Simulation summary

compound, functional, remark, "ETS − EIS, with the reactants adsorbed separately as the initial state [eV]"
elementary step CH3N(C)CH2* + O* → CH3N(C)CH* + OH* on Ru(0001), optB88-vdW//rev-vdW-DF2, the same calculation in rev-vdW-DF2 missed its lab check, 1.65